r²SCAN run on Zr₅Se₅O₃ (space group Cm) finished: average distance between O and its 3 nearest neighbours = 2.163 Å, average distance between Se and its 3 nearest neighbours = 2.703 Å
r2SCAN+rVV10 run on Mn₂CoS₂O₄ (space group Cm) finished: average distance between O and its 3 nearest neighbours = 1.892 Å, average distance between S and its 3 nearest neighbours = 2.312 Å